* EuCo2Ge2 [I4/mmm, No. 139]: SevenNet-0 (machine-learned potential) atomic volume 16.9 Å³ per atom